Computed values

ZrW2MoN4 in P2/m, #10, +0.8% uniaxial deformation along [100]
functional: DFT (PBEsol)
volume: 10 A^3/atom

B2 RuGa in Pm-3m, #221
functional: PW91
calculated VBM–CBM gap: 0.0 eV

SrCaHf2O6 in P4/mmm, #123
functional: HSE06@PBE
calculated minimum direct energy gap: 5.640 eV

Pb2SeTe in P2/m, #10, P4/mmm ordered phase
functional: DFT (PBE)
ΔE relative to the Pm configuration: 21.98 meV atom⁻¹

Sr3Ti3In2C2 in P-4m2, #115, in the Sr3Hf3In2C2 lattice
functional: DFT (r2SCAN)
N(E) within ~0.2 eV of E_F: 0.570 states/eV per atom

scandium tantalate in Pnc2, #30, +0.8% uniaxial deformation along [001]
functional: DFT (PBEsol)
largest O–ligand distance in the first coordination shell: 2.154 Å
average transverse strain: -0.239 %

B2 cesium fluoride
functional: DFT (PBEsol)
bulk modulus B_0: 32 GPa
expt.: CsF (NaCl structure, Fm-3m): bulk modulus 23.5 GPa (298 K, adiabatic)

CrAlO2Cl2 in Pmm2, -1.5% uniaxial strain along [010]
functional: DFT (PBE)
maximum local spin moment: 2.347 μ_B

Pt4IrAl3 in P3m1, #156
functional: MACE-MPA-0 (machine-learned potential)
shear modulus (VRH average): 60.78 GPa
Hill-averaged Young's modulus: 165.3 GPa
elastic modulus C11: 253.5 GPa
elastic modulus C12: 154.0 GPa
elastic modulus C13: 151.5 GPa
elastic modulus C33: 366.8 GPa

GeSb2S4, sheet, -1% biaxial strain in its plane
functional: vdW-DF-cx
calculated minimum direct energy gap: 0.483 eV

Rb2TlBiCl6 in Fm-3m, #225, in the Cs2TlBiCl6 lattice
functional: DFT (PBEsol)
direction-averaged hole mass m_h (harmonic mean): 0.180 m0

CoNi2Si6 in I4/mmm, #139
functional: DFT (LDA)
volume: 13 A^3/atom

SnSiO4 in Cmmm, #65, under biaxial strain of -4.5% in the (100) plane
functional: SCAN
calculated minimum direct energy gap: 3.590 eV

SnSi5 in Imm2
functional: DFT (PBE)
frequency of the lowest Γ-point optical mode (negative values denote imaginary frequencies): 93.78 cm-1

β-quartz silica
functional: MACE-MPA-0 (machine-learned potential)
relative total energy (P41212 phase taken as zero): 12.19 meV atom⁻¹

WMo3S6Se2 in Cm, #8
functional: r2SCAN+D3(BJ)
direction-averaged hole mass m_h (harmonic mean): 0.766 m0

Mo3W5N8 in C2/m, -2.4% uniaxial strain along [001]
functional: DFT (PBE)
cell length a: 9.964 Å
unit cell dimension b: 5.750 Å
cell parameter along the c axis: 5.628 Å
density ρ: 13.59 g/cm³
average nearest-neighbor distance ⟨d_NN⟩: 2.169 Å
shortest N–X distance (X in the first shell): 2.162 Å

BaSrAsCl in P4/mmm, #123
functional: PET-OMat-S (machine-learned potential)
E_form: -1.7 eV atom⁻¹

B2AsSb in P-4m2, #115, under biaxial strain of +1% in the (001) plane
functional: WC
remark: without LO-TO splitting
highest Γ-point phonon frequency: 661 cm-1

SiGe2C in P3m1, #156
functional: rev-vdW-DF2
N(E) within ~0.2 eV of E_F: 0.428 states/eV per atom
Fermi-surface average of v_F: 7.219 10⁵ m/s

WMoSe4, isolated sheet, biaxially strained in plane by +2%
functional: DFT (PBEsol)
valence band maximum below the vacuum level: 5.3 eV

SrCu2O2 in I4_1/amd, #141, +1.6% (001) biaxial strain, out-of-plane dimension fixed
functional: rigid-ion Morse (force field)
remark: doubtful: it relaxed to a cell whose proportions differ from the given one's by over 8%
strain energy E_s: 2.459 meV atom⁻¹
mean in-plane stress (negative in compression): 1.723 GPa

ScZrVMn in Pmmm, #47, shear strain of +4.5% between the [100] and [010] directions
functional: DFT (PBEsol)
remark: not the ground state
net magnetic moment μ: 1.0 μ_B/atom

alpha-Si3N4 in P31c, +2.4% biaxial strain in the (10-10) plane
functional: DFT (r2SCAN)
remark: doubtful
direction-averaged hole mass m_h (harmonic mean): 1.465 m0